First-principles data

| Formula | Case | Theory | Remark | Result |
|---|---|---|---|---|
| step in which adsorbed CH3C(CH2)C(CH3)CH2O and adsorbed O react to give adsorbed CH3C(CH2)C(CH3)CHO and adsorbed OH on Ru(10-15) | - | rev-vdW-DF2 | not checked against measurements | reaction energy relative to isolated adsorbed species, without coadsorbate interactions -0.37 eV |
| reaction NiF* → Ni* + F* on Ni-terminated δ-Ni2Si(100) (axes b < a < c) | - | r2SCAN+rVV10//rev-vdW-DF2 | this method puts whole depositions too far uphill | reaction energy relative to isolated adsorbed species, without coadsorbate interactions -0.46 eV |
| otherwise H-covered Si(110) | reaction GeH3* → GeH* + H2(g) (elimination from an adsorbed fragment; the group's H leaves with one of its own H atoms) at two bonded surface atoms (Si-GeH3 and Si-H), 1.25 nm² cell | ωB97M-V//r2SCAN+rVV10 with a CCSD(T) cluster correction | not checked against measurements; the surface rearranged as it relaxed | energy change of reaction, final state = separated products 1.51 eV; E_rxn, adsorbed final state, no desorption 1.40 eV; E_des of the gaseous product 0.11 eV |
| CHCHC(O)CHCHC(ads) → CCHCHC(O)CHC(ads) + H(ads) on the Mo(110) surface | - | rev-vdW-DF2 | not checked against measurements | reaction energy relative to isolated adsorbed species, without coadsorbate interactions -0.22 eV |
| amorphous SiO2 with 4.1 OH/nm² | reaction O-H* + (O)2SiH(NMe2)* → (O)3SiH* + HNMe2 (later ligand exchange; following O-H* + SiH(NMe2)3 → O-SiH(NMe2)2* + HNMe2 and then O-H* + O-SiH(NMe2)2* → (O)2SiH(NMe2)* + HNMe2; the grafted Si is bonded to two O of the surface), 1.45 nm² cell | HSE06-D3(BJ)//r2SCAN+rVV10 | not checked against measurements; one patch of a glass that a learned potential made | ΔEr at the best site identified, products at infinite separation 1.09 eV |
| reaction Ir(cyclo[CCH2CH2CHCHCH2CH2CH])(MeCp)* → Ir(MeCp)* + cyclo[CCH2CH2CHCHCH2CH2CH]* on Ir(111) | - | r2SCAN+rVV10//rev-vdW-DF2 | this method puts whole depositions too far uphill | reaction energy relative to isolated adsorbed species, without coadsorbate interactions 0.06 eV |
| amorphous Ta2O5 with 4.7 OH/nm² | reaction [C6H5N]H* + Ru(EtCp)2 → [C6H5N]Ru(EtCp)* + EtCpH (Ru(EtCp)2 = bis(ethylcyclopentadienyl)ruthenium) at a full inhibitor layer of aniline (bound by aniline + OH* → C6H6N* + H2O; 3.9 per nm²), 1.27 nm² cell | optB88-vdW//r2SCAN+rVV10 | not checked against measurements; one patch of a glass that a learned potential made; the separated products may be too high; the slab has a lower form | reaction energy from the separated reactants to the separated products 1.97 eV |
| SiF* dissociation to F* and Si* on the Rh(211) surface | - | RPBE//rev-vdW-DF2 | not checked against measurements | reaction energy relative to isolated adsorbed species, without coadsorbate interactions 1.05 eV |
| the reaction Ti(N(CH3)2)Cl2* → Ti(N(CH3)2)Cl* + Cl* on Si-terminated C54-TiSi2(111) | - | RPBE//rev-vdW-DF2 | this method puts whole depositions too far uphill | reaction energy relative to isolated adsorbed species, without coadsorbate interactions 0.25 eV |
| Al–ligand bond scission on Al-terminated Al3Ti(110) (Al(CH3CH(CH3)O)(CH3)* → Al(CH3)* + CH3CH(CH3)O*) | - | r2SCAN+rVV10//rev-vdW-DF2 | this method puts whole depositions too far uphill | reaction energy relative to isolated adsorbed species, without coadsorbate interactions 0.39 eV |
| loss of the CH3C(O)CHC(CH2)O ligand from Ni(CH3C(O)CHC(CH2)O)* to give Ni* + CH3C(O)CHC(CH2)O* on the Si termination of NiSi2(111) | - | RPBE//rev-vdW-DF2 | this method puts whole depositions too far uphill | reaction energy relative to isolated adsorbed species, without coadsorbate interactions 0.09 eV |
| clean W(110) surface | reaction Mo(cht)(CO)3 → C10H7MoO3* + H* (by C-H scission; Mo(cht)(CO)3 = tricarbonyl(cycloheptatriene)molybdenum) at a full inhibitor layer of acetic acid (bound by AcOH → C2H3O2* + ½ H2; 7.4 per nm²), less one molecule per cell,, 1.48 nm² cell | optB88-vdW//r2SCAN+rVV10 | not checked against measurements; a product has no bond to the surface, and might desorb | energy of the adsorbed products relative to the separated reactants 0.09 eV |